Task: estimate the PBEsol result for Cl6K2NaY (space group No. 148) (remark: doubtful: the cell and its end members may not have kept one structure).
Answer: excess enthalpy over a mechanical mixture of R-3 K3YCl6 and R-3 Na3YCl6 -8.869 meV atom⁻¹